{"formula": "monoclinic RbNp3O9", "sg": "Pm", "xc": "HSE06 hybrid DFT", "calculated smallest direct band-gap energy Eg,dir [eV]": 2.60}
{"formula": "Nb3WRe", "sg": "Cmcm", "xc": "r2SCAN meta-GGA", "distance between the nearest niobium and rhenium atoms [Å]": 2.76, "distance between the nearest niobium and tungsten atoms [Å]": 2.76}
{"formula": "orthorhombic ordered BaMg2.5Zn2.5", "sg": "Pmmm", "xc": "r2SCAN meta-GGA", "K0 [GPa]": 38}
{"formula": "Cs2InAs", "sg": "Amm2", "xc": "r2SCAN+rVV10", "In-site Vzz [×10²¹ V/m²]": 30.1, "EFG asymmetry parameter η at the In site": 0.31, "magnitude of e²qQ/h at the In site [MHz]": 562, "highest NQR transition frequency for In [MHz]": 92.9, "As-site Vzz [×10²¹ V/m²]": -3.46, "EFG asymmetry parameter η at the As site": 0.51}